Calculated properties

Task: estimate the r2SCAN meta-GGA result for O-site Se in cubic FeBaO3 (Pm-3m, #221) (8.33% Se doping).
Answer: density of states within about 0.4 eV of the Fermi level 0.255 states/eV per atom, spin polarisation near the Fermi level 18.07 %, net spin moment of the cell 16.09 μB and largest spin moment on one atom 3.369 μB

Task: estimate the r2SCAN meta-GGA result for a neutral vacancy on the Ti sublattice in TaTiBa2O6 (Fm-3m, #225) (40 atoms per supercell).
Answer: mean outward shift of the defect site's first shell of neighbours 0.129 Å and largest shift of a host atom 0.177 Å

Task: estimate the HSE06 hybrid DFT result for a neutral vacancy on the Sr sublattice in ordered Sr0.5Ca0.5Ga2 (F-43m, #216) (48 atoms per supercell) (remark: doubtful).
Answer: density of states within about 0.4 eV of the Fermi level 0.464 states/eV per atom

Q: What does r2SCAN meta-GGA give for the (110) surface plane of In2KClBr2 (I4/mmm, #139) (9.6 Å thin film)?
A: The electron affinity is 2.46 eV.